Calculated properties

## Li$_5$SbO$_5$ [C2/m], at the lattice parameters of Li$_5$BiO$_5$
DFT (LDA) results
remark: doubtful
hole mass (harmonic mean over directions): 2.268 m_e

## C$_{10}$H$_4$Br$_4$N$_2$ [Cc], at 6 GPa
rVV10 results
remark: doubtful: the cell isn't fully relaxed
hole mass (harmonic mean over directions): 4.035 m_e

## BiOF [P3m1]
PBEsol+D3(BJ) results
hole mass (harmonic mean over directions): 1.496 m_e

## Ti$_2$ZnBr$_4$ [C2/m]
r2SCAN+rVV10 results
remark: doubtful: the gap is so narrow that the bands may be inverted
hole mass (harmonic mean over directions): 1.135 m_e

## C$_5$H$_8$N$_4$O$_4$ [Cc]
r2SCAN+D4 results
hole mass (harmonic mean over directions): 3.416 m_e

## Ge2SeTe, sheet, +3% uniaxial strain along a shortest lattice vector, other dimensions held
DFT (LDA) results
remark: doubtful
hole mass (harmonic mean over directions): 0.177 m_e

## Sr$_3$As$_2$O$_8$ [R$\bar{3}$m]
DFT-PBEsol results
remark: doubtful
hole mass (harmonic mean over directions): 2.063 m_e

## Na$_4$CuBr$_5$ [R3m]
DFT (LDA) results
hole mass (harmonic mean over directions): 1.057 m_e

## PbHg$_2$STe$_2$ [Imm2]
DFT-PBEsol results
hole mass (harmonic mean over directions): 0.661 m_e

## C$_3$H$_5$AuClN [P2$_1$/m]
rVV10 results
hole mass (harmonic mean over directions): 3.310 m_e

## Mg$_2$CdZnS$_4$ [Cm]
DFT-r2SCAN results
hole mass (harmonic mean over directions): 0.548 m_e

## β-Be$_3$N$_2$
DFT-PBEsol results
hole mass (harmonic mean over directions): 0.786 m_e

## SnZn$_3$S$_2$Se$_2$ [Cmm2]
DFT-PBEsol results
remark: doubtful: the gap is so narrow that the bands may be inverted
hole mass (harmonic mean over directions): 0.628 m_e

## HgO [P3221], +2% uniaxial strain along [11-20]
r2SCAN+D3(BJ) results
remark: doubtful
hole mass (harmonic mean over directions): 1.531 m_e

## Cs$_4$TiO$_4$ [C2/m]
DFT-r2SCAN results
remark: doubtful
hole mass (harmonic mean over directions): 6.499 m_e

## CdZnSnO$_4$ [Pmma], -1% [001] uniaxial strain
optB88-vdW results
remark: doubtful
hole mass (harmonic mean over directions): 3.247 m_e